GGA-PBEsol run on KMg2BO3Cl2 in R32 finished: hole conductivity effective mass (directional harmonic mean) = 3.831 m_0, GH = 13.90 GPa, Young's modulus (Voigt–Reuss–Hill average) = 36.14 GPa, C11 = 87.10 GPa, C12 = 31.75 GPa, C13 = 15.79 GPa
r²SCAN run on monoclinic LaScO3 in P2_1/m (remark: doubtful) finished: hole conductivity effective mass (directional harmonic mean) = 2.236 m_0
r²SCAN run on Cu2HgSiS4 in I-42m finished: hole conductivity effective mass (directional harmonic mean) = 0.462 m_0
r²SCAN run on monoclinic InGaAlN3 in Cm (remark: doubtful) finished: hole conductivity effective mass (directional harmonic mean) = 0.464 m_0
GGA-PBEsol run on cubic LiScNiSn in F-43m finished: hole conductivity effective mass (directional harmonic mean) = 0.380 m_0, GH = 71.09 GPa, Young's modulus (Voigt–Reuss–Hill average) = 172.6 GPa, C11 = 170.2 GPa, C12 = 65.82 GPa
TASK run on rhombohedral Na2TiTeO6 in R-3 finished: hole conductivity effective mass (directional harmonic mean) = 2.122 m_0
SG4 run on monoclinic ordered LiMgIn0.5Ga0.5O3 in C2 finished: hole conductivity effective mass (directional harmonic mean) = 1.204 m_0, GH = 93.54 GPa, Young's modulus (Voigt–Reuss–Hill average) = 229.3 GPa, highest zone-center phonon frequency of the computed cell = 592.0 cm-1, formation energy referenced to the Imm2 phases of LiMgInO3 and LiMgGaO3 = 8.834 meV per atom, Poisson's ratio νH in the Hill approximation = 0.226
r²SCAN run on rhombohedral CsAcSSe in R3m (remark: doubtful) finished: hole conductivity effective mass (directional harmonic mean) = 0.999 m_0
r²SCAN run on KRbSrCd2S4 in Cm (remark: doubtful) finished: hole conductivity effective mass (directional harmonic mean) = 1.123 m_0
r²SCAN run on triclinic TlHSnF6 in P1 (remark: doubtful) finished: hole conductivity effective mass (directional harmonic mean) = 3.036 m_0
GGA-PBEsol run on Zn6S2Te3Se in P1 finished: hole conductivity effective mass (directional harmonic mean) = 0.255 m_0, GH = 27.85 GPa, Young's modulus (Voigt–Reuss–Hill average) = 72.39 GPa, Poisson's ratio νH in the Hill approximation = 0.300, polycrystalline longitudinal sound velocity = 4.269 km s⁻¹
PBEsol+D3(BJ) run on monoclinic AsSBr in P2_1/m finished: hole conductivity effective mass (directional harmonic mean) = 1.090 m_0, GH = 13.23 GPa, Young's modulus (Voigt–Reuss–Hill average) = 34.53 GPa, Poisson's ratio νH in the Hill approximation = 0.304
r²SCAN run on trigonal Zn6Te5O in P31m finished: hole conductivity effective mass (directional harmonic mean) = 0.250 m_0, highest zone-center phonon frequency of the computed cell = 416.4 cm-1, formation energy referenced to the P63mc phases of ZnO and ZnTe = 94.77 meV per atom
GGA-PBEsol run on BaCa4O5 in C2/m (remark: doubtful) finished: hole conductivity effective mass (directional harmonic mean) = 1.007 m_0
r²SCAN run on tetragonal Ca2TeF2 in I4/mmm finished: hole conductivity effective mass (directional harmonic mean) = 0.518 m_0
WC run on rhombohedral ordered Hg0.2Zn0.8S0.2Se0.8 in R3m (remark: doubtful: the gap is so narrow that the bands may be inverted) finished: hole conductivity effective mass (directional harmonic mean) = 0.171 m_0